When bis(cyclopentadienyl)dimethylhafnium adsorbed on a full inhibitor layer of pyridine (bound by pyridine → C5H4N* + ½ H2; 4.7 per nm²), less one molecule per cell, on clean W(110) surface (surface cell area 1.48 nm²) is calculated with transition-state theory on rev-vdW-DF2//r2SCAN+rVV10 (remark: not checked against measurements; with estimated vibrations), the kB T² d ln k_des/dT for molecular desorption at 250 °C is 0.93 eV, the base-10 logarithm of the rate constant for desorption of the intact molecule in s⁻¹ at 150 °C is 6.7, the base-10 logarithm of the rate constant for desorption of the intact molecule in s⁻¹ at 250 °C is 8.9 and the base-10 logarithm of the rate constant for desorption of the intact molecule in s⁻¹ at 350 °C is 10.3.

We ran rev-vdW-DF2 on AlHI on Al/Ir-terminated IrAl(110) (remark: a bond is so stretched that an adsorbate may be little more than its pieces; some starts fell apart, so it may be short-lived) and found that its net atoms-in-molecules (AIM) charge of the adsorbate is 0.99 e, its ΔΦ upon adsorption (1 adsorbate per 1.02 nm²) is -0.05 eV and its highest-frequency harmonic mode of the adsorbate is 1960 cm⁻¹.

When the reaction HF* → F* + H* on Mo(110) precovered with 7.1 F per nm² (1.12 nm² cell) is calculated with harmonic transition-state theory on r2SCAN+rVV10//rev-vdW-DF2 (remark: the same calculation in rev-vdW-DF2 missed its lab check on clean surfaces' barriers; the layer rearranges into a higher form than its reference, and a lower one may exist), the base-10 logarithm of the per-site reverse rate constant in s⁻¹ at 300 °C and unit coverages is -2.2.

When Al on Ga's site next to Al on Zn's site in InGaZnO4 (space group P2/m) (Ga and Zn ordered in rows, charge +1, atom: O with 2 Al at 1.80 to 1.83 Å and 1 Zn at 2.03 Å, 1.8 Å from the defect) is calculated with r²SCAN, the O Bader charge q (ground state) is -1.57 e and the Bader charge difference Δq of O (defective minus pristine crystal) is -0.27 e.

We ran HSE06 ΔSCF on r2SCAN geometries on a Ga atom (neighbours O at 1.80, 1.86 and 1.89 Å; H at 1.63 Å; nearest metal Ga at 2.83 Å; 1.63 Å from the defect) at an O vacancy holding two H (charge 0; as two H on metals; the missing O was bonded to 1 In and 2 Ga; nearest metals Ga at 1.9 Å, Ga at 2.0 Å, In at 2.2 Å, In at 3.2 Å and Ga at 3.2 Å) in indium gallium oxide (amorphous, 1 In per 1 Ga) (remark: not checked against measurements; a learned potential made the glass) and found that its Ga 2p BE shift vs. mean Ga BE of the defect-free film is -0.05 eV.

We ran r2SCAN+rVV10 on copper cluster (n = 3) on a bare alpha-phase MoO₃(010) substrate (lowest-energy isomer identified, without surface reaction) (remark: this method missed its lab check; may include a change of the surface itself; the program warned about an electronic state) and found that its cluster binding energy per atom vs. separated adatoms on the surface (positive = bound) is 0.03 eV and its binding energy of one atom to the rest of the adsorbed cluster, relative to an isolated adatom (positive if bound) is -0.14 eV.

We ran r²SCAN on a Zn atom (bonded to 5 O; to 4 O without the defect; 2.91 Å from the defect) at an O vacancy (charge +2; the missing O was bonded to 1 In and 4 Zn; nearest metals Zn at 2.0 Å, Zn at 2.0 Å, In at 2.3 Å, Zn at 2.8 Å and Zn at 2.9 Å) in indium zinc oxide (amorphous, 1 In per 3 Zn) (remark: not checked against measurements; a learned potential made the glass; without the cell's charged background, about 0.2 eV higher per unit of positive charge; with the core hole its sign may differ) and found that its initial-state zinc 1s core-electron binding energy minus its mean value in the film without defects is 0.41 eV and its initial-state Zn 1s core-level shift (CLS) from the same atom's binding energy in the pristine structure is 0.08 eV.

We ran HSE on Al on Si's site in Si2N2O (space group Cmc21) (charge 0, spin 1/2, about C1 symmetry, nucleus: Al with 1 O at 1.69 Å and 3 N at 1.80 to 1.93 Å, part of the defect, 1.93 Å from the atom with the most spin) (remark: the isotropic part lacks core polarization) and found that its a_iso(²⁷Al) is -20.5 MHz and its axial hyperfine coupling constant b of ²⁷Al with A∥ = a + 2b is 0.61 MHz.

When the aqueous cleavage of the Si-H bond of Si(OH)-H on an edge of a ten-atom cage cut from silicon and capped with H, as on a (100) face (a cluster model of silicon) by F⁻ (3 additional explicit H₂O, etchant at 1 mol L⁻¹, associative reaction path) is calculated with ωB97M-V/SMD//B3LYP-D4 (remark: this method missed its lab check; no saddle was found, so a constrained structure stands in for it), the electronic energy change from the separated reactants to the first transition state (forming the Si-F bond) is -15.4 kJ/mol.

When In–O bond cleavage in In(OH)₂(H₂O)-OIn(OH)₂(H₂O) (In₂O₃ cluster model) by HF₂⁻ and NH₄⁺ in aqueous solution (3 additional explicit water molecules, 1 M pre-associated etchant, alternative to the lowest pathway found, incoming group binds to the metal first) is calculated with PBE0-D3(BJ)/SMD//B3LYP-D4 (remark: this method missed its lab check; the metal has fewer neighbors than in many solids, so may react far more easily than its film; the metal may hold too few waters; ωB97M-V's barriers on metals are below measured ones; forms with a further bridge, which can be much lower, were left out), the Gibbs free energy barrier at 25 °C (largest rise from the reactants or any preceding minimum) is 40.4 kJ/mol.

When the reaction Hf(NMe2)4 → Hf(NMe2)3* + NMe2* (Hf(NMe2)4 = tetrakis(dimethylamido)hafnium) at a full inhibitor layer of (dimethylamino)trimethylsilane (bound by SiMe3(NMe2) → SiC5H14N* + ½ H2; 2.0 per nm²), less one molecule per cell, on clean Co(0001) surface (in-plane cell area 1.47 nm², pressure of the gas 10 Pa) is calculated with transition-state theory on r2SCAN+rVV10 (remark: not checked against measurements; an unconfirmed saddle; the inhibitors move aside, over an unknown barrier; the product can fall back, so it assumes a further step that takes 1 s; with estimated vibrations), the log10 of the site-normalized net reaction rate in s⁻¹ at 150 °C, with competing channels neglected is 3.2, the log10 of the site-normalized net reaction rate in s⁻¹ at 250 °C, with competing channels neglected is -0.9 and the log10 of the site-normalized net reaction rate in s⁻¹ at 350 °C, with competing channels neglected is -3.7.

We ran r2SCAN-D4//ωB97X-D3(BJ) on the gas-phase dissociative electron attachment e⁻ + TiFCl → TiCl + F⁻ (remark: not checked against measurements) and found that its thermodynamic threshold energy at 0 K is 3.11 eV.

We ran r2SCAN+rVV10 on one Ir atom on free-standing graphene with a trivacancy (where it lands, in a periodic sheet of 69 atoms) and found that its work function of the face carrying the atom is 4.96 eV.

We ran DLPNO-CCSD(T)/CBS//B3LYP-D4 plus ωB97M-V/SMD solvation on the aqueous reaction SiF2(NH2)(N(SiH3)2) + H3PO4 → SiF2(NH2)(OP(O)(OH)2) + SiH3(NHSiH3) (1 M in pure H2O, no dissociation, no explicit solvent waters) (remark: checked against only a few measurements) and found that its ΔG of reaction (25 °C) is -29.4 kJ/mol.

We ran ωB97M-V/C-PCM//B3LYP-D4 on the aqueous oxidation of the Si-Si bond of Si(OSiH3)(SiH3)2-SiH3 (a cluster model of silicon under its native oxide) by HO2⁻ (explicit solvation by 3 extra waters, 1 molar etchant, oxidation in more than one elementary step) (remark: this method missed its lab check) and found that its G_rel of the reactant complex (RC) at 25 °C, with the infinitely separated reactants set to zero is 27.8 kJ/mol, its Gibbs free energy change from the isolated reactants to the first intermediate, in which the bond remains intact, at 25 °C is 8.2 kJ/mol, its Gibbs energy of the second transition state relative to the separated reactants (Si-O forms and Si-O breaks, 25 °C) is 14.6 kJ/mol, its Gibbs energy ΔG of the 2nd intermediate (addition complex) relative to the infinitely separated reactants at 25 °C is -10.1 kJ/mol, its Gibbs energy of the third transition state relative to the separated reactants (Si-O forms, Si-Si breaks and O-O breaks, 25 °C) is 11.5 kJ/mol and its ΔG of the product complex vs. separated reactants (25 °C) is -528.6 kJ/mol.

When an O atom (bonded to 1 Ga and 3 Zn; 3.28 Å from the defect) at an O vacancy (charge 0; the missing O was bonded to 1 In and 3 Zn; nearest metals Zn at 1.5 Å, Zn at 1.7 Å, Zn at 1.8 Å, In at 2.3 Å and Zn at 3.3 Å) in amorphous In-Ga-Zn-O (In:Ga:Zn = 1:1:4) is calculated with r²SCAN (remark: not checked against measurements; a learned potential made the glass; with the core hole its sign may differ), the initial-state oxygen 1s core-electron binding energy minus its mean value in the film without defects is 0.50 eV and the initial-state O 1s core-level shift (CLS) from the same atom's binding energy in the pristine structure is 0.30 eV.

When the vacancy–O complex (v_W–O_Se) in 2H-tungsten diselenide (space group P6₃/mmc, no. 194) (2H polytype, at the measured lattice, charge 0, Cs symmetry, local vibrational mode: the 3rd highest of 4) is calculated with RPBE (remark: the ground state's spin is unsure; may lie within the host's longitudinal optical band), the harm. freq. is 305 cm⁻¹.

When the reaction NbH2Cp2* → NbH2(Cp)* + (Cp)* on Si-terminated NbSi2(10-12) is calculated with harmonic transition-state theory on rev-vdW-DF2 (remark: this method missed its lab check on barriers; the surface itself rearranges; a much lower path may exist; the saddle is mainly another motion than the bond's breaking), the base-10 logarithm of the per-site reverse rate constant in s⁻¹ at 300 °C and unit coverages is -12.0.

We ran HSE on a vacancy of B beside a vacancy of N in free-standing monolayer h-BN (remark: not checked against measurements) and found that its association energy for neutral defects (positive if bound) is 6.72 eV.

We ran HSE06//r2SCAN+rVV10 on the removal of one surface atom as H2O(g) on initially clean bixbyite In₂O₃(111) after adsorption of 5.1 HCl/nm² (1.78 nm² supercell) (remark: not checked against measurements; a rebuilt layer, which a real surface needn't reach; an upper bound) and found that its removal energy at the easiest site found, with any ligands taken from the surface is 0.72 eV.

We ran ωB97M-V//ωB97X-D3(BJ) on gaseous MoClBr3⁻ (quartet, anion of: tribromochloromolybdenum) (remark: the doublet is spin-contaminated, so the true gap may differ much) and found that its electronic energy of the doublet relative to the quartet is 0.43 eV.

When a vacancy of N in free-standing monolayer ZrNCl (β) is calculated with r2SCAN+rVV10 (remark: a further charge may be stable), the stable charge state at midgap Fermi level is 1 e.

When Lu-doped wurtzite Al₀.₆₇Sc₀.₃₃N with Lu on 12.5% of cation sites (cell and ions relaxed to zero stress, one Al₂₆Sc₁₆Lu₆N₄₈ SQS cell, single ferroelectric domain) is calculated with r2SCAN+rVV10 (remark: this method missed its lab check), the piezoelectric strain constant d33 is 39.7 pm/V, the piezoelectric strain constant d31 is -14.3 pm/V, the piezoelectric strain constant d15 is -1.9 pm/V and the effective thin-film piezoelectric constant d33,f, clamped in plane, along c is 17.33 pm/V.

We ran GGA-PBEsol on Pca2₁ Hf₀.₅Zr₀.₅O₂ with 3.12% Mg on cation sites, compensated by vacancies on 1.56% of O sites (uniform switching through the tetragonal structure, (001) film, ε_biax = +2%, one quasirandom Zr₁₆Hf₁₅MgO₆₃ cell) (remark: not checked against measurements; the tetragonal structure is no minimum here, so the path may pass by others) and found that its ΔE between final and initial polarization states, E_final − E_initial, with dopants kept on their original sites is 8.6 meV per formula unit and its half of the polarisation reversal 2P_s along the c-axis is 43.4 μC cm⁻².